With optB88-vdW//rev-vdW-DF2, we obtain for the SiH4/Mo(111) adsorption system (remark: the same calculation in rev-vdW-DF2 missed its lab check on binding energies; some starts fell apart, so it may be short-lived) a harmonic free energy of adsorption at 10 Pa (200 °C) of -0.28 eV, a harmonic free energy of adsorption at 10 Pa (300 °C) of -0.07 eV and a harmonic free energy of adsorption at 10 Pa (400 °C) of 0.14 eV.
Calculations on ZnCl2 adsorbed on Co(0001) with optB88-vdW//rev-vdW-DF2 (remark: the same calculation in rev-vdW-DF2 missed its lab check on binding energies; some starts fell apart, so it may be short-lived) yield a harmonic free energy of adsorption at 10 Pa (200 °C) of -0.49 eV, a harmonic free energy of adsorption at 10 Pa (300 °C) of -0.27 eV and a harmonic free energy of adsorption at 10 Pa (400 °C) of -0.05 eV.
With r²SCAN+rVV10//rev-vdW-DF2, we obtain for the BI3/Cu(111) adsorption system (remark: the same calculation in rev-vdW-DF2 missed its lab check on binding energies; some starts fell apart, so it may be short-lived) a harmonic free energy of adsorption at 10 Pa (200 °C) of -1.25 eV, a harmonic free energy of adsorption at 10 Pa (300 °C) of -1.00 eV and a harmonic free energy of adsorption at 10 Pa (400 °C) of -0.76 eV.
With RPBE//rev-vdW-DF2, we obtain for CH2CHCHCH2 adsorbed on Si-terminated tetragonal MoSi2(112) (remark: the same calculation in rev-vdW-DF2 missed its lab check on binding energies) a harmonic free energy of adsorption at 10 Pa (200 °C) of -0.02 eV, a harmonic free energy of adsorption at 10 Pa (300 °C) of 0.26 eV and a harmonic free energy of adsorption at 10 Pa (400 °C) of 0.55 eV.
Calculations on CH3NCH2 adsorbed on the Si-terminated CoSi2(111) surface with optB88-vdW//rev-vdW-DF2 (remark: the same calculation in rev-vdW-DF2 missed its lab check on binding energies) yield a harmonic free energy of adsorption at 10 Pa (200 °C) of -0.06 eV, a harmonic free energy of adsorption at 10 Pa (300 °C) of 0.22 eV and a harmonic free energy of adsorption at 10 Pa (400 °C) of 0.50 eV.
With optB88-vdW//rev-vdW-DF2, we obtain for SiBrCl3/HfSi(210) (Si termination, lattice parameters b < c < a) (remark: the same calculation in rev-vdW-DF2 missed its lab check on binding energies) a harmonic free energy of adsorption at 10 Pa (200 °C) of 0.42 eV, a harmonic free energy of adsorption at 10 Pa (300 °C) of 0.67 eV and a harmonic free energy of adsorption at 10 Pa (400 °C) of 0.92 eV.
Calculations on SiCl3I adsorbed on Si-terminated C49-TiSi2(021) (axes a < c < b) with r²SCAN+rVV10//rev-vdW-DF2 (remark: the same calculation in rev-vdW-DF2 missed its lab check on binding energies) yield a harmonic free energy of adsorption at 10 Pa (200 °C) of 0.85 eV, a harmonic free energy of adsorption at 10 Pa (300 °C) of 1.10 eV and a harmonic free energy of adsorption at 10 Pa (400 °C) of 1.35 eV.
With optB88-vdW//rev-vdW-DF2, we obtain for cyclo[CH2CH2CH2CH2CH2CH2CHCH]* on Si-terminated IrSi(011) (lattice axes b < a < c) (remark: the same calculation in rev-vdW-DF2 missed its lab check on binding energies) a harmonic free energy of adsorption at 10 Pa (200 °C) of 0.01 eV, a harmonic free energy of adsorption at 10 Pa (300 °C) of 0.30 eV and a harmonic free energy of adsorption at 10 Pa (400 °C) of 0.59 eV.
With optB88-vdW//rev-vdW-DF2, we obtain for SiO adsorbed on Rh(211) (remark: the same calculation in rev-vdW-DF2 missed its lab check on binding energies) a harmonic free energy of adsorption at 10 Pa (200 °C) of -2.53 eV, a harmonic free energy of adsorption at 10 Pa (300 °C) of -2.28 eV and a harmonic free energy of adsorption at 10 Pa (400 °C) of -2.03 eV.
Calculations on the Al(CH3CH(CH2)CH3)2I surface species on the Al-terminated (110) facet of γ-phase TiAl with optB88-vdW//rev-vdW-DF2 (remark: the same calculation in rev-vdW-DF2 missed its lab check on binding energies; some starts fell apart, so it may be short-lived) yield a harmonic free energy of adsorption at 10 Pa (200 °C) of -0.09 eV, a harmonic free energy of adsorption at 10 Pa (300 °C) of 0.21 eV and a harmonic free energy of adsorption at 10 Pa (400 °C) of 0.52 eV.
Calculations on AlF3 adsorbed on Al/Co-terminated CoAl(110) with r²SCAN+rVV10//rev-vdW-DF2 (remark: the same calculation in rev-vdW-DF2 missed its lab check on binding energies; the slab's lower magnetic state isn't used) yield a harmonic free energy of adsorption at 10 Pa (200 °C) of -0.78 eV, a harmonic free energy of adsorption at 10 Pa (300 °C) of -0.53 eV and a harmonic free energy of adsorption at 10 Pa (400 °C) of -0.28 eV.
With r²SCAN+rVV10//rev-vdW-DF2, we obtain for the SiHF3/W(110) adsorption system (remark: the same calculation in rev-vdW-DF2 missed its lab check on binding energies; some starts fell apart, so it may be short-lived) a harmonic free energy of adsorption at 10 Pa (200 °C) of 0.77 eV, a harmonic free energy of adsorption at 10 Pa (300 °C) of 0.99 eV and a harmonic free energy of adsorption at 10 Pa (400 °C) of 1.20 eV.